Simulation summary

crystal  symmetry  functional  magnetic moment [μB per atom]
W2Ni9Pt  I4/mmm, tetragonal  DFT (r2SCAN)  0.00
Ni5Rh2Ga  P4/mmm, tetragonal  DFT (r2SCAN)  0.60
Co3CuSi4  R3, rhombohedral  DFT (r2SCAN)  0.00
KRh2HgPb5  I4/mcm, tetragonal  DFT (r2SCAN)  0.00
Pd5PtSnSi2  Pm, monoclinic  DFT (r2SCAN)  0.00
HfTa2O3(PO4)2F2  Pc  r2SCAN+rVV10  0.00
ReCo3Ni2  P-62m, hexagonal  DFT (r2SCAN)  1.01
In2O2(CO3)  Pbam, orthorhombic  DFT (r2SCAN)  0.00